First-principles data

## SiO2 on Si(001), Si dangling bond (backed by three Si, a centre of the Pb family) near the interface, 0.9 Å into the Si from interface 1, total charge 0, reaction: Si-H + H′2 → Si-H′ + HH′
RPBE results
remark: one path at one site in one model; the same calculation in HSE06 missed its lab check
activation barrier in the forward direction: 2.55 eV
barrier height for the reverse reaction: 2.37 eV
energy of the final state relative to the initial state: 0.18 eV